## Na$_2$S$_2$Zn [Ibam, No. 72]
B3LYP results
computed band gap: 4.0 eV

## Pd2GeSi [Pmn21], (100) surface, 8.7 Å film
PBE results
computed band gap: 0.0 eV